Calculated properties

With r²SCAN shifted to the HSE06 gap, we obtain for Ra3Ir2H12 [P-3m1] a lowest photon energy with direct absorption coefficient α_dir ≥ 1 μm⁻¹ of 4.48 eV, a calculated onset energy in excess of the band gap Eg of 0.20 eV, a lowest photon energy with direct absorption coefficient α_dir ≥ 10 μm⁻¹ of 5.15 eV, an α_dir(589 nm) of 0.00 per μm and a theoretical maximum power conversion efficiency of a 0.5 μm thick solar cell from direct absorption of 0.0 %.